{"compound": "InS (indium monosulfide)", "space_group": "Fm-3m, cubic", "system": "on the lattice of InSe", "method": "MACE-MPA-0 (machine-learned potential)", "incompressibility [GPa]": 41}
{"compound": "ScLuO3", "space_group": "P3m1, trigonal", "method": "PBEsol", "incompressibility [GPa]": 171}
{"compound": "AuCdSn2", "space_group": "P-3m1, trigonal", "method": "PET-OMat-S (machine-learned potential)", "incompressibility [GPa]": 41}
{"compound": "FeCoPd", "space_group": "P3m1", "method": "MACE-MPA-0 (machine-learned potential)", "incompressibility [GPa]": 155}
{"compound": "Hg3S2Se", "space_group": "P3m1", "method": "PBE", "incompressibility [GPa]": 47}
{"compound": "ordered Ga0.75Al0.25Bi", "space_group": "R3m, rhombohedral", "method": "PET-OMAD-S (machine-learned potential)", "incompressibility [GPa]": 40}
{"compound": "rock-salt GaN", "space_group": "Fm-3m", "method": "PET-OMAD-S (machine-learned potential)", "incompressibility [GPa]": 247, "experiment": "bulk modulus 208 GPa (NaCl type, high-pressure phase, equation-of-state fit, high-pressure X-ray diffraction)"}
{"compound": "ordered Mg0.5Zn0.5Se", "space_group": "P3m1, trigonal", "method": "vdW-DF-cx", "incompressibility [GPa]": 51}